{"formula": "adsorbed MoBr4 on tetragonal MoSi2(112) (Si termination, Si precoverage 16.9 nm⁻²)", "case": "A = 1.24 nm²", "xc": "optB88-vdW//rev-vdW-DF2", "remark": "the same calculation in rev-vdW-DF2 missed its lab check on clean surfaces; the surface itself rearranges; the layer rearranges into a lower form than its reference; an adsorbed state may be short-lived; the layer has a lower arrangement that the search missed", "adsorption energy (negative if bound) [eV]": -3.12}
{"formula": "cassiterite (SnO2)", "case": "substitutional Pt on the Sn site (Pt_{Sn})", "xc": "DD-RSH-CAM", "remark": "a charge may not be stable", "zero phonon line (electron capture at charge +1) [eV]": 2.72, "relaxation energy (electron capture at charge +1) [eV]": 0.85, "mean phonon energy (electron capture at charge +1) [meV]": 86, "lower bound on the Huang Rhys factor (electron capture at charge +1)": 9.9, "classical barrier to nonradiative capture (electron capture at charge +1) [eV]": 1.03, "emission peak if radiative (electron capture at charge +1) [eV]": 1.87}
{"formula": "amorphous phase of In-Ga-Zn-O with 10:1:1 cation stoichiometry", "case": "In atom (bonded to 5 O; 3.88 Å from the defect) at interstitial H (charge -1; as H on metal; nearest metals Zn at 1.8 Å, In at 1.9 Å, In at 2.9 Å, In at 3.3 Å and In at 3.4 Å)", "xc": "HSE06 on r²SCAN geometries", "remark": "such values missed their lab check, which had only other elements; a learned potential made the glass; the structure isn't a minimum in HSE06; usually not the lowest form at this charge", "quadrupole coupling C_Q of ¹¹⁵In [MHz]": 196}
{"formula": "Si2N2O", "case": "N recoil, sinoite-type, a > b > c, coordinated by 3 Si, 200-atom cell, T = 0 K, initial velocity along [0.71 -0.33 1], 32° from a bond vector toward a neighbor, aimed to miss the Si atom 1.4 Å ahead by 0.9 Å, one run at a recoil energy of 29.7 eV", "xc": "r2SCAN", "remark": "not checked against measurements", "energy stored in the relaxed damage [eV]": 9.92}
{"formula": "zinc-blende InP", "case": "defect pair of substitutional Si on the In site and substitutional Be on the In site (Si_{In}–Be_{In}), charge 0, Cs symmetry, local vibrational mode: the 7th highest of 12 found about its light atoms, mostly of atoms other than the defect's Be and Si, in a phonon gap", "xc": "r2SCAN", "remark": "its lab check passed, but had no case like this; further local modes may be missing; the cell may be too small", "harmonic wavenumber [cm-1]": 271}
{"formula": "N at the symmetric Σ3 (111)[1-10] tilt GB in body-centered cubic W", "case": "at interstitial sites, 5.75 atoms nm⁻² of solute", "xc": "PBEsol + Landauer transport", "remark": "the same calculation in r2SCAN missed its lab check on pure metals' clean boundaries; the functionals differ widely on the added resistance; may not be converged", "specific resistance added to the clean boundary's [fΩ m²]": 0.13, "specific resistance [fΩ m²]": 1.54, "mean electron reflection probability [%]": 58.9, "Landauer conductance per area [×10¹⁵ S/m²]": 0.3822}
{"formula": "4H-SiC", "sg": "P63mc", "case": "interstitial Ta, 4H polytype, charge +2, spin 1/2, about Cs symmetry, nucleus: C with 4 Si at 1.88 to 1.89 Å, 4.61 Å from the atom with the most spin, mean of 2 alike", "xc": "DD-PBE0 on HSE06 geometries", "isotropic ¹³C hyperfine coupling a [MHz]": 7.73, "axial ¹³C hyperfine coupling b (A∥ = a + 2b) [MHz]": 0.73, "net spin on the atom (in its Voronoi cell) [electrons]": 0.007}
{"formula": "In-Ga-O in the amorphous phase (In:Ga at. ratio 1:1)", "case": "O atom (bonded to 2 In and 1 Ga; 3.09 Å from the defect) at an O vacancy (charge +2; the missing O was bonded to 3 In; nearest metals In at 2.7 Å, In at 2.7 Å, Ga at 2.8 Å, In at 2.9 Å and In at 3.2 Å)", "xc": "r2SCAN", "remark": "such values missed their lab check; a learned potential made the glass", "quadrupole coupling C_Q of ¹⁷O [MHz]": 5.18, "field-gradient asymmetry η": 0.62}
{"formula": "Ru2Al3", "sg": "No. 139", "case": "vacancy-assisted W migration, substituting for Ru, as a complex with a vacant Ru site", "xc": "optB86b-vdW on r²SCAN geometries", "remark": "not checked against measurements; an upper bound; activation energies built on it missed their lab check", "migration barrier (within the (001) plane) [eV]": 3.14, "upper bound on the migration barrier (in all three dimensions) [eV]": 6.54, "top of the highest hop in which the guest moves (above the lowest guest-vacancy pair) [eV]": 2.60}
{"formula": "a-HfO2/a-InGa3Zn2O8 stack", "case": "In atom (bonded to 3 O at 2.08 to 2.16 Å and 1 N at 2.16 Å; bonded to the added N; 6.0 Å into the amorphous InGa3Zn2O8 from the other interface) at an O vacancy with added N (charge -1; 6.2 Å into the amorphous InGa3Zn2O8 from the interface) in a stack", "xc": "r²SCAN ΔSCF on HSE06 geometries", "remark": "atoms' shifts narrowly missed their lab check; one small model of the interface; includes a wider rearrangement of the stack", "core-level In 3d binding-energy shift (relative to the mean line inside the amorphous InGa3Zn2O8 without the defect) [eV]": -0.07}
{"formula": "C", "sg": "Fd-3m", "case": "B on C's site next to N on C's site, charge -1, spin 1/2, about Cs symmetry", "xc": "DD-PBE0 on HSE06 geometries", "net spin on all the B atoms [electrons]": 0.00, "net spin on all the C atoms [electrons]": 0.79, "net spin on all the N atoms [electrons]": 0.21}
{"formula": "β-Ga2O3", "case": "Tc dopant on a Ga site, charge +1, spin 3/2, on the Ga site with 6 O at a mean 2.00 Å, about Cs symmetry, nucleus: Tc with 6 O at 1.97 to 2.05 Å, part of the defect and with the most spin", "xc": "DD-PBE0 on HSE06 geometries", "remark": "not checked against measurements", "quadrupole coupling eQVzz/h of ⁹⁹Tc [MHz]": -13.2}